First-principles data

As$_{2}$Se$_{3}$, two-dimensional structure, +1.2% uniaxial strain along the shortest lattice vector; HSE06+D3(BJ); EA 4.27 eV
Sb$_{2}$S$_{3}$, two-dimensional structure; PBEsol; EA 5.17 eV
Sb2Te3, sheet, +4% uniaxial strain in its plane, at right angles to a shortest lattice vector; HSE06@PBE; EA 3.82 eV
CdI$_{2}$, two-dimensional structure, biaxial strain ε$_{∥}$ = -0.8%; HSE06; EA 3.42 eV
SnPtSe$_{4}$, two-dimensional structure; PBEsol; EA 4.55 eV
Ga4TeSeS2, sheet, +2% biaxial strain in its plane; PBEsol (remark: doubtful); EA 4.50 eV
Hf$_{2}$ZrS$_{6}$, two-dimensional structure, biaxial strain ε$_{∥}$ = -1%; PBE; EA 5.24 eV
W$_{2}$MoS$_{3}$Se$_{3}$, two-dimensional structure; PBE (remark: doubtful); EA 3.55 eV
ordered W$_{0.5}$Mo$_{0.5}$S$_{2}$, two-dimensional structure; MS2; EA 4.12 eV
CrAsS$_{4}$, two-dimensional structure, biaxial strain ε$_{∥}$ = +2.25%; SCAN (remark: not the ground state); EA 5.67 eV
MoSSe, two-dimensional structure, biaxial strain ε$_{∥}$ = +4.8%; PBEsol; EA 4.62 eV
InSe, sheet, +1% biaxial strain in its plane; r2SCAN; EA 3.66 eV